First-principles data

crystal, case, functional, remark, Ns↑ − Ns↓ in the atom's PAW sphere [electrons], p-orbital spin population in the atom's PAW sphere [electrons], local d spin magnetization in the PAW sphere [electrons]
a-In–Ga–Zn–O with cation ratio In:Ga:Zn = 1:3:2, "Ga atom (neighbours O at 1.88, 1.88 and 1.90 Å; nearest metal Zn at 2.98 Å; 2.13 Å from the defect) with the most spin in its sphere at an O vacancy holding one H (charge 0; as H on metal; the missing O was bonded to 2 Ga and 1 Zn; nearest metals Ga at 2.0 Å, Zn at 2.0 Å, Ga at 2.1 Å, Ga at 3.4 Å and Zn at 3.9 Å)", LAK on r2SCAN geometries, a learned potential made the glass; this form is never the stable one in HSE06, 0.203, 0.141, -0.007